We ran r2SCAN on Sn9Ge3Si8 in C2 and found that its mean distance from Ge to its 4 nearest neighbours is 2.598 Å and its mean distance from Sn to its 4 nearest neighbours is 2.627 Å.
We ran r2SCAN on Mo substituting for Si in Lu2Si2O7 in C2/m (1 in 6) and found that its net spin moment of the cell is 2 μB and its largest spin moment on one atom is 1.081 μB.
We ran PBEsol on the (11-20) surface of BaNi3 in R-3m (8.1 Å film) and found that its surface energy is 1.35 J/m².
We ran LDA on a sheet of CaSn2O3 in Pnma (2 layers) and found that its ionization energy is 5.08 eV.
When a neutral vacant Pd site in PdAg<sub>3</sub> in P6<sub>3</sub>/mmc (supercell of 24 atoms, under palladium-rich conditions) is calculated with HSE06 (remark: doubtful: it includes the strain energy of another functional's geometry), the formation energy is 1.13 eV.
We ran TASK on a neutral Sr self-interstitial in Sr<sub>3</sub>MoO<sub>6</sub> in R-3 (40-atom host supercell) and found that its net spin moment of the cell is 1.998 μB and its largest spin moment on one atom is 0.855 μB.
When Sb substituting for Nb in Ag3NbS2Se2 in Cmm2 (1 in 4) is calculated with LDA, the computed widest gap near the Fermi level is 1.049 eV and the computed gap between filled and empty levels is 1.049 eV.
We ran PBEsol on the (010) surface of Ti5In in Amm2 (5.9 Å film) (remark: doubtful: the cells may differ in a second way, such as a distortion that only some of them made, so their differences needn't come from the stated change) and found that its density of states within about 0.2 eV of the Fermi level is 1.545 states/eV per atom.